DFT results

Q: What does ωB97M-V//ωB97X-D3(BJ) give for gaseous AsH2(hmds) (name: (bis(trimethylsilyl)amino)arsine)?
A: The N 2p contribution to the hole orbital after ionisation without geometry relaxation is 62 %, the C 2p contribution to the hole orbital after ionisation without geometry relaxation is 20 %, the H 1s contribution to the hole orbital after ionisation without geometry relaxation is 9 % and the √⟨r²⟩ of the orbital emptied upon vertical ionization is 2.0 Å.

Q: What does DFT-r2SCAN give for an O atom (bonded to 1 In and 2 Ga; 3.17 Å from the defect) at an O vacancy (charge +2; the missing O was bonded to 1 In and 2 Ga; nearest metals In at 1.8 Å, Ga at 2.2 Å, Ga at 2.5 Å, In at 3.2 Å and Ga at 3.5 Å) in non-crystalline In–Ga–Zn oxide with [In]:[Ga]:[Zn] = 1:4:1 (remark: not checked against measurements; a learned potential made the glass; includes a lasting rearrangement of the glass; without the cell's charged background, about 0.2 eV higher per unit of positive charge; with the core hole its sign may differ)?
A: The initial-state O 1s core-level shift (CLS) from the mean O binding energy in the defect-free film is 0.35 eV and the change in the atom's initial-state O 1s binding energy on introducing the defect is 0.20 eV.

Q: What does r2SCAN-D4/SMD//B3LYP-D4 give for the cleavage of the Si-N bond in Si(NH2)2(OH)-NHSiH3 (a Si3N4 model cluster) by aqueous F⁻ (associative path, 1 extra explicit water, 1 M etchant) (remark: this method missed its lab check; the change with temperature is unreliable; with so few waters the barrier may be far off; ωB97M-V's Si-N barriers are far below those from measured etch rates)?
A: The decadic logarithm of the Eyring–Polanyi rate per bond in s⁻¹ at 80 °C with etchant at 1 mol dm⁻³ is 6.0.

Task: estimate the optB88-vdW//rev-vdW-DF2 result for decomposition of adsorbed Ru(CH3)Cl3 to adsorbed RuCl3 and adsorbed CH3 on Al/Ru-terminated RuAl(110) (remark: this method puts whole depositions too far uphill).
Answer: ΔE_rxn (species adsorbed separately) 0.52 eV

Q: What does DFT-HSE06 give for Be on Ga's site next to Ca on Ga's site in β-Ga2O3 in C2/m (in its lowest form at each charge) (remark: the pair may not be bound; not checked against measurements)?
A: The lowest principal value of the defect elastic dipole, q = -2, Fermi energy at the valence-band maximum (expansion positive) is 4.6 eV, the P2 (principal elastic dipole components ordered P1 ≤ P2 ≤ P3, positive = expansive), q = -2, EF = E_VBM is 7.2 eV and the maximum eigenvalue of the elastic dipole tensor Pij for q = -2 and EF = E_VBM (positive = expansive) is 7.9 eV.

Q: What does HSE06 ΔSCF on r2SCAN+rVV10 geometries give for an F atom (bonded to C, and to Mg of the surface; F-C 1.44 Å, F-surface Mg 2.22 Å; one of 2 alike) of intact adsorbed hexafluorobutadiene on bare MgO (100) substrate (adsorption density 0.71 nm⁻²) (remark: not checked against measurements; at best metastable, as a reacted form is lower)?
A: The F 1s core-level shift vs. gas-phase C4F6 (F bonded to C, F–C bond length 1.31 Å) is -3.80 eV.

Q: What does HSE06 ΔSCF on r2SCAN geometries give for an O atom (neighbours Zn at 1.94 Å (which has 4 O), In at 2.05 Å (5 O), In at 2.20 Å (6 O), In at 2.27 Å (6 O)) in amorphous oxide of In and Zn in the atomic ratio 5:1 (defect-free, melt-quenched sample 7) (remark: not checked against measurements; a learned potential made the glass)?
A: The O 1s core-level shift (CLS) from the mean O binding energy in the pristine film is 0.00 eV.

Task: estimate the rev-vdW-DF2 result for the band of the O-H stretch of OH bonded to Hf (the 3rd highest in wavenumber of 3 such; one mode per cell) at the reacting site before the step Hf-O-H* + Hf(NMe2)4 → Hf-O-Hf(NMe2)3* + HNMe2 (earlier: HfCl4 binds at O-H and loses Cl as HCl, then H2O replaces the grafted group's Cl with OH, releasing HCl (three times)) on hydroxylated (101) face of α-cristobalite SiO2 with 4.9 OH nm⁻² present as single silanols (cell covering 1.6 square nanometres).
Answer: average length of the bonds undergoing the stretching vibration 0.973 Å

Task: estimate the PBE0-D3(BJ) on r2SCAN+rVV10 geometries result for the reaction In-O + HCl → In-Cl + H-O of one molecule with one In-O bond in a-InGaZnO4 (for cleavage of one typical In–O bond of length 2.2 Å, In center bound to 5 O, departing O bound to 2 Zn and 2 In, angles at O of 103°, 104° and 105° to the bond) (remark: a learned potential made the glass).
Answer: calculated zone-center band gap of the bare supercell before adding the molecule 3.24 eV

Task: estimate the DFT-HSE06 result for a Mn–Li defect pair (Mn_Ga–Li_i) in GaN (charge +1, spin 2, about C1 symmetry, nucleus: Ga with 4 N at 1.89 to 2.01 Å and 1 Li at 2.33 Å, 3.4 Å from the atom with the most spin) (remark: the isotropic part lacks core polarization).
Answer: A_iso(⁶⁹Ga) 17.4 MHz and axial hyperfine coupling constant b of ⁶⁹Ga (with A∥ = a + 2b) 0.97 MHz

Task: estimate the PBEsol ΔSCF on r2SCAN+rVV10 geometries result for a Cl atom (bonded to Mo, and to Pt of the surface; Cl-Mo 2.73 Å, Cl-surface Pt 2.34 Å) of intact adsorbed MoO2Cl2 on clean Pt(111) surface (adsorption density 0.94 nm⁻²) (remark: not checked against measurements; partly dissociated, with a bond stretched by over 18%).
Answer: BE(Cl 2p3/2) + Φ(adsorbate-free surface) − BE(Cl 2p3/2, Cl bonded to Mo in MoO2Cl2 gas) -3.17 eV

Q: What does DFT-r2SCAN give for polar orthorhombic (Pca21) HfO2 with Al on 3.12% of the cation sites and H on 1.56% of the anion sites (stress-free, Hf31AlO63H SQS supercell, one configuration)?
A: The average low-frequency dielectric constant at constant strain is 21.7, the static dielectric constant for E ∥ a (long axis), clamped cell is 19.0, the ε22(0), electronic plus ionic, at fixed strain is 23.7 and the clamped static relative permittivity along the polar axis c is 22.4.

Q: What does RPBE on rescaled r2SCAN geometries give for cleavage along a (111) plane decorated with H interstitials in Ir in Fm-3m, #225 (H coverage 7.82 atoms nm⁻² or 1 per 2 primitive 1×1 cells, no net cell charge, cleavage through a 2.22 Å interlayer gap) (remark: not checked against measurements)?
A: The relaxed work of separation W_sep (both surfaces combined) is 2.36 J/m2.

Task: estimate the HISS result for a Ge–vacancy defect pair (Ge_Al–V_O) in alpha-Al2O3 (total magnetic moment 1 μB for q = 0 and 0 μB for q = -1) (remark: such values missed their lab check).
Answer: emission linewidth at 0 K for electron capture by the 0 charge state 0.70 eV and PL FWHM (0 K, hole capture, initial charge -1) 0.70 eV

Task: estimate the r2SCAN+rVV10 on r2SCAN geometries result for Ag interstitial in a-ZrSiO4 (charge state q = +1, electron chemical potential at midgap, average over the cells' most stable sites) (remark: not checked against measurements; a learned potential made the glass).
Answer: dissolution energy relative to bulk Ag 0.29 eV and dissolution energy with respect to a free Ag atom -2.89 eV

Task: estimate the RPBE//rev-vdW-DF2 result for the reaction HF* → F* + H* on Si-terminated C54-TiSi2(111) precovered with 15.4 F per nm² (1.36 nm² cell) (remark: the layer has a lower arrangement that the search missed; the surface itself rearranges; counts from the reactant's rearranged layer; may include a further rebuilding of the surface).
Answer: apparent activation barrier, referenced to the gas-phase reactant 0.88 eV and TS energy shift, covered minus clean surface, gas-referenced 0.45 eV